1. Ga6NAs5 (#156): GFN1-xTB (tight binding) elastic stiffness coefficient c44 23.42 GPa, Hill-averaged Poisson ratio 0.309, Vickers hardness HV from an empirical formula 4.020 GPa, longitudinal sound speed in the polycrystalline material 4.367 km/s, polycrystalline transverse sound velocity 2.294 km/s, θD from elastic constants 272.3 K
2. rock salt LuSe (#225): PBEsol elastic stiffness coefficient c44 7.41 GPa, Hill-averaged Poisson ratio 0.356
3. CrNbHfN3 (#156): PET-OMat-S (machine-learned potential) (remark: not the ground state) elastic stiffness coefficient c44 115.7 GPa, highest Γ-point phonon frequency of the simulation cell 556.9 cm^-1, Hill-averaged Poisson ratio 0.293, longitudinal sound speed in the polycrystalline material 6.245 km/s, polycrystalline transverse sound velocity 3.377 km/s, θD from elastic constants 512.3 K
4. MnPtTe2 (#164): PET-OMat-S (machine-learned potential) elastic stiffness coefficient c44 13.93 GPa, Hill-averaged Poisson ratio 0.416, longitudinal sound speed in the polycrystalline material 3.240 km/s, polycrystalline transverse sound velocity 1.228 km/s, θD from elastic constants 147.5 K
5. hexagonal ZnTe (#186): PET-OMat-S (machine-learned potential) elastic stiffness coefficient c44 17.46 GPa, Hill-averaged Poisson ratio 0.281, longitudinal sound speed in the polycrystalline material 3.558 km/s, polycrystalline transverse sound velocity 1.965 km/s, θD from elastic constants 210.8 K [measured: ZnTe (F-43m): Poisson's ratio = 0.3, longitudinal speed of sound = 3.8 km/s (298 K), Debye temperature = 223 K]
6. Mg2SSe (P3m1): MACE-MPA-0 (machine-learned potential) elastic stiffness coefficient c44 17.42 GPa, Hill-averaged Poisson ratio 0.345, longitudinal sound speed in the polycrystalline material 5.205 km/s, polycrystalline transverse sound velocity 2.529 km/s, θD from elastic constants 288.7 K
7. SrMgF4 (#166): PBE elastic stiffness coefficient c44 44.33 GPa
8. ScInN2 (#166): PET-OMAD-S (machine-learned potential) elastic stiffness coefficient c44 82.30 GPa
9. TaNbN2 (#156): PET-OMAD-S (machine-learned potential) elastic stiffness coefficient c44 41.40 GPa
10. Na6BiAs (#123): LDA (remark: doubtful) elastic stiffness coefficient c44 27.04 GPa, Hill-averaged Poisson ratio 0.291, longitudinal sound speed in the polycrystalline material 3.388 km/s, polycrystalline transverse sound velocity 1.838 km/s, θD from elastic constants 213.2 K
11. SnHfGe2 (#160): PET-OMat-S (machine-learned potential) elastic stiffness coefficient c44 5.55 GPa
12. SnSiO4 (I-4): SevenNet-0 (machine-learned potential) elastic stiffness coefficient c44 15.57 GPa, Hill-averaged Poisson ratio 0.170, longitudinal sound speed in the polycrystalline material 3.548 km/s, polycrystalline transverse sound velocity 2.237 km/s, θD from elastic constants 274.6 K
13. InGaAlAs3 (P3m1): PBE (remark: doubtful) elastic stiffness coefficient c44 28.62 GPa, Hill-averaged Poisson ratio 0.274, Vickers hardness HV from an empirical formula 4.531 GPa, longitudinal sound speed in the polycrystalline material 4.517 km/s, polycrystalline transverse sound velocity 2.522 km/s, θD from elastic constants 283.6 K
14. YBiIn2O6 (#164): SevenNet-l3i5 (machine-learned potential) elastic stiffness coefficient c44 57.76 GPa, Hill-averaged Poisson ratio 0.335, longitudinal sound speed in the polycrystalline material 5.355 km/s, polycrystalline transverse sound velocity 2.669 km/s, θD from elastic constants 360.1 K
15. GaAlNP (P-6m2): SevenNet-0 (machine-learned potential) elastic stiffness coefficient c44 44.16 GPa, Hill-averaged Poisson ratio 0.406
16. PbSi4C5 (#119): PET-MAD-S 1.6+D3(BJ) (machine-learned potential) elastic stiffness coefficient c44 163.1 GPa, Hill-averaged Poisson ratio 0.206, longitudinal sound speed in the polycrystalline material 8.333 km/s, polycrystalline transverse sound velocity 5.068 km/s, θD from elastic constants 735.6 K
17. LiMgH2 (P4/mmm), at 10 GPa: PET-OMAD-S (machine-learned potential) elastic stiffness coefficient c44 8.86 GPa, Hill-averaged Poisson ratio 0.364, longitudinal sound speed in the polycrystalline material 8.122 km/s, polycrystalline transverse sound velocity 3.760 km/s, θD from elastic constants 596.1 K
18. ZnSiSb2 (R3m): MACE-MPA-0 (machine-learned potential) elastic stiffness coefficient c44 10.87 GPa, Hill-averaged Poisson ratio 0.360, longitudinal sound speed in the polycrystalline material 3.626 km/s, polycrystalline transverse sound velocity 1.694 km/s, θD from elastic constants 185.4 K
19. RbO3 (#140): SevenNet-l3i5 (machine-learned potential) elastic stiffness coefficient c44 5.75 GPa, Hill-averaged Poisson ratio 0.284, longitudinal sound speed in the polycrystalline material 2.882 km/s, polycrystalline transverse sound velocity 1.584 km/s, θD from elastic constants 193.7 K
20. AgCu2Au (#156): MACE-MPA-0 (machine-learned potential) elastic stiffness coefficient c44 26.88 GPa, Hill-averaged Poisson ratio 0.371, longitudinal sound speed in the polycrystalline material 3.658 km/s, polycrystalline transverse sound velocity 1.657 km/s, θD from elastic constants 223.9 K
21. Nb2S5 (I4/mmm): SevenNet-l3i5 (machine-learned potential) elastic stiffness coefficient c44 7.92 GPa
22. TiMo3N4 (#187): PET-MAD-S 1.6 (machine-learned potential) elastic stiffness coefficient c44 194.2 GPa
23. half-Heusler TaFeSb: LDA elastic stiffness coefficient c44 83.74 GPa, Hill-averaged Poisson ratio 0.293, longitudinal sound speed in the polycrystalline material 5.377 km/s, polycrystalline transverse sound velocity 2.907 km/s, θD from elastic constants 377.8 K
24. HfTiWN3 (#156): PET-MAD-S 1.6 (machine-learned potential) (remark: doubtful: it relaxed to a cell whose proportions differ from the given one's by over 8%) elastic stiffness coefficient c44 155.2 GPa, Hill-averaged Poisson ratio 0.356, longitudinal sound speed in the polycrystalline material 5.107 km/s, polycrystalline transverse sound velocity 2.412 km/s, θD from elastic constants 369.1 K